First-principles data

## CaPdAuZn in R3m
PBEsol results
density of states within about 0.2 eV of the Fermi level: 0.359 states/eV per atom
mean Fermi velocity: 8.030 10⁵ m/s
shear modulus (Hill average): 27.80 GPa
Young's modulus (Hill average): 72.12 GPa
elastic constant C11: 137.3 GPa
elastic constant C12: 62.32 GPa

## ZrS2 in Fd-3m
r²SCAN results
volume: 23.9 Å³ per atom

## ZrCuAuZn in F-43m
PBEsol results
density of states within about 0.2 eV of the Fermi level: 0.364 states/eV per atom
mean Fermi velocity: 5.273 10⁵ m/s
shear modulus (Hill average): 25.76 GPa
Young's modulus (Hill average): 72.96 GPa
Drude plasma energy (mean over directions): 4.155 eV
resistivity times mean free path, ρλ (mean over directions): 16.29 10⁻¹⁶ Ω m²

## NbW2B6 in R-3m
r²SCAN results
volume: 8.9 Å³ per atom

## CrNi5 in P4/mmm
MACE-MPA-0 (machine-learned potential) results
bulk modulus: 212 GPa

## FeRuRhGe in F-43m
MACE-MPA-0 (machine-learned potential) results
remark: without LO-TO splitting
highest zone-center phonon: 199 cm⁻¹

## LaCuGa6 in P4/mmm
r²SCAN results
density: 6.945 g/cm³
mean distance to the nearest neighbour: 2.618 Å
lattice constant a: 4.409 Å
lattice constant c: 7.635 Å
mean distance from the Cu site to its 8 nearest neighbours: 2.548 Å

## Fr2CuAgSO3 in Cm
PBEsol results
remark: doubtful: the cell and its end members may not have kept one structure
energy of mixing from Fr2CuAgO4 and Fr2CuAgS4 in the Amm2 structure: 44.18 meV/atom

## SrRu2P2 in I4/mmm
r²SCAN results
resistivity times mean free path, ρλ (along c): 24.22 10⁻¹⁶ Ω m²

## InAlN2 in P3m1
PET-OMAD-S (machine-learned potential) results
shear modulus (Hill average): 70.64 GPa
Young's modulus (Hill average): 184.6 GPa
elastic constant C11: 252.6 GPa
elastic constant C12: 115.1 GPa
elastic constant C13: 94.34 GPa
elastic constant C33: 325.2 GPa

## Bi3GaO in Pm-3m
HSE06 results
density of states within about 0.2 eV of the Fermi level: 0.783 states/eV per atom

## CrCo4 in I4/m
PBEsol results
remark: doubtful
transverse speed of sound in a polycrystal: 3.798 km/s
elastic Debye temperature: 577.0 K